DFT results

GGA-PBEsol predicts that the band of the symmetric Ge-H stretch of GeH3 bonded to Ge (one mode per cell) at the reacting site before the step GeH3* → GeH* + H2(g) (at the two atoms of one dimer (Ge-GeH3 and Ge-H)) on otherwise H-terminated Si(001)-2×1 (slab model with a cell area of 2.4 nm²) (remark: not checked against measurements) has an IR intensity per cell with the field normal to the surface of 28 km/mol.
GGA-PBEsol predicts that the band of the antisymmetric C-H stretch of CH3 bonded to Si (6 modes per cell) at the reacting site after the step O-H* + SiMe3(OEt) → O-SiMe3* + EtOH on SiO₂ (amorphous, surface OH: 4.1 nm⁻²) (slab model with a cell area of 1.5 nm²) (remark: not checked against measurements; one small patch, and a learned potential made the glass; the product may have lower forms; rough, from few k-points) has an I_IR per cell (in-plane, x + y) of 17 km/mol.
rev-vdW-DF2 gives the band of the Ge-H stretch of GeH bonded to three Ge (one mode per cell) at the reacting site after the step Ge-H* + HfCl4 → Ge-HfCl3* + HCl on H-terminated Ge(100)-(2×1) (one H per dimer atom) (slab model with a cell area of 1.3 nm²) (remark: not checked against measurements; the product may have lower forms) an IR intensity per cell with the field normal to the surface of 16 km/mol.
rev-vdW-DF2 gives the band of the rock of NH2 bonded to Si (mixed with the Si-N stretch of NH2 bonded to Si; motion of the slab's own bonds; the higher in wavenumber of 2 such; 6 modes per cell) at the reacting site after the step N-MoF5* + NH3 → N-MoF4(NH2)* + HF (earlier: MoF6 binds at N-H and loses F as HF; one surface proton had also moved) on β-phase Si₃N₄ (0001) surface with areal densities of 6.0 NH₂/nm² and 6.0 NH/nm² (slab model with a cell area of 1.5 nm²) (remark: not checked against measurements; the product may have lower forms; less sure, as it couples to atoms that were held) an IR intensity per cell with the field normal to the surface of 22 km/mol.